clean α-Al2O3(0001), surface Al atom (bonded to 3 O, and to F of the adsorbate; 0.7 Å above the adsorbate-free surface's top heavy atom) beside reacted NF3 (split into NO (with O from the slab, with no bond to the surface) and 3 × F (on Al)), coverage = 0.73/nm2 | HSE06 ΔSCF on r²SCAN+rVV10 geometries (remark: its lab check passed, but had no case like this; its calibration, in a metal, may not carry over; other products may be lower) | core-level Al 2p3/2 binding energy (from the vacuum level of the adsorbate-free surface, calibrated to one measured line): 78.93 eV
monoclinic P21/c HfO2 with 6.25% cation-site Co doping and 3.12% of O sites vacant for charge compensation, zero stress, one Hf30Co2O62 special quasirandom structure (SQS) | DFT-LDA (remark: not checked against measurements) | energy relative to the polar Pca21 phase: -55.9 meV per formula unit
P_Zr defect 4.3 Å beneath the Si-terminated (021) surface of ZrSi2, axes c < a < b, P relaxes off the site | BEEF-vdW on rescaled rev-vdW-DF2 geometries (remark: the same calculation in rev-vdW-DF2 missed its lab check on pure metals; reference state: metastable, as a structure with a displaced host atom lies lower) | segregation energy (from the like site 4.6 Å deep, negative if this site is favored): 0.14 eV
bare monoclinic HfO2(-111), surface Hf atom (bonded to 6 O and 2 H, and to B of the adsorbate; 1.3 Å below the adsorbate-free surface's top heavy atom) beside reacted B2H6 (rearranged), coverage 0.76 per nm² | r²SCAN ΔSCF on r²SCAN+rVV10 geometries (remark: its lab check passed, but had no case like this; other products may be lower; less sure for a transition metal in a compound) | core-level Hf 4f7/2 binding-energy shift (relative to the substrate's own line): 0.11 eV | initial-state part of the Hf 4f7/2 shift (relative to the substrate's own line): 0.07 eV | final-state (screening) part of the Hf 4f7/2 shift (relative to the substrate's own line): 0.04 eV